| crystal | symmetry | theory | result |
|---|---|---|---|
| ordered PtSb0.5As0.5 | P3m1 | DFT (r2SCAN) | ρλ product along the least favorable axis 19.1 ×10⁻¹⁶ Ω m² |
| SrYPt2Zn2 | P-3m1 | DFT (r2SCAN) | ρλ product along the least favorable axis 22.4 ×10⁻¹⁶ Ω m² |
| ScCo2Ge4 | Pnma | DFT (r2SCAN) | ρλ product along the least favorable axis 168 ×10⁻¹⁶ Ω m² |
| V5MoRu4 | P4/mmm | DFT (r2SCAN) | ρλ product along the least favorable axis 12.0 ×10⁻¹⁶ Ω m²; current spin polarisation P 26 % |
| ordered ZrGa1.5Al1.5 | Pmmm | DFT (r2SCAN) | ρλ product along the least favorable axis 11.1 ×10⁻¹⁶ Ω m² |
| HoPdSn | Pnma | DFT (r2SCAN) | ρλ product along the least favorable axis 26.4 ×10⁻¹⁶ Ω m² |
| Sr2PdScO6 | P21/c | DFT (r2SCAN) | ρλ product along the least favorable axis 39.4 ×10⁻¹⁶ Ω m²; current spin polarisation P -100 % |
| Nb14MoIr | P4/mmm | DFT (r2SCAN) | ρλ product along the least favorable axis 7.20 ×10⁻¹⁶ Ω m² |
| CoAuSe2 | R-3m | DFT (r2SCAN) | ρλ product along the least favorable axis 726 ×10⁻¹⁶ Ω m² |
| V2W3Cr | Cmmm | DFT (r2SCAN) | ρλ product along the least favorable axis 10.1 ×10⁻¹⁶ Ω m² |
| Rh2SbTe2 | P6_3/mmc | r²SCAN+rVV10 | ρλ product along the least favorable axis 32.3 ×10⁻¹⁶ Ω m² |
| V4FePt5 | P4/mmm | DFT (r2SCAN) | ρλ product along the least favorable axis 34.6 ×10⁻¹⁶ Ω m² |
| LaAg2Bi2 | Cmcm | r²SCAN+rVV10 | ρλ product along the least favorable axis 89.2 ×10⁻¹⁶ Ω m² |
| NaPbBi | Cmc2_1 | r²SCAN+rVV10 | ρλ product along the least favorable axis 97.3 ×10⁻¹⁶ Ω m² |
| CaCu3In2 | Cmcm | DFT (r2SCAN) | ρλ product along the least favorable axis 18.1 ×10⁻¹⁶ Ω m² |
| Sc5HfC4 | C2/m | DFT (r2SCAN) | ρλ product along the least favorable axis 107 ×10⁻¹⁶ Ω m²; current spin polarisation P 8 % |
| Nb6Mo5Co | Immm | DFT (r2SCAN) | ρλ product along the least favorable axis 15.5 ×10⁻¹⁶ Ω m² |
| Ba2PdAu6Si | R-3m | DFT (r2SCAN) | ρλ product along the least favorable axis 31.5 ×10⁻¹⁶ Ω m² |
| VNi5In | P4/mmm | DFT (r2SCAN) | ρλ product along the least favorable axis 40.8 ×10⁻¹⁶ Ω m² |
| ordered Sr0.5Ca0.5Pd2In | P-6m2 | DFT (r2SCAN) | ρλ product along the least favorable axis 26.2 ×10⁻¹⁶ Ω m² |
| Ta5Rh | C2/m | DFT (r2SCAN) | ρλ product along the least favorable axis 14.4 ×10⁻¹⁶ Ω m² |
| Ni8Al2Si | C2/m | DFT (r2SCAN) | ρλ product along the least favorable axis 11.2 ×10⁻¹⁶ Ω m² |
| Na5Sn2 | R-3m | DFT (r2SCAN) | ρλ product along the least favorable axis 49.0 ×10⁻¹⁶ Ω m² |
| MgScS2 | R-3m | DFT (r2SCAN) | ρλ product along the least favorable axis 35.2 ×10⁻¹⁶ Ω m² |